formula	case	theory	remark	axial ⁹¹Zr hyperfine coupling b (A∥ = a + 2b) [MHz]
m-zirconia	H_i-O_i, charge 0, spin 1/2, about C1 symmetry, nucleus: Zr with 8 O at 2.06 to 2.36 Å, 4.26 Å from the atom with the most spin	HSE06	this charge is never the stable one; the isotropic part lacks core polarization	-2.00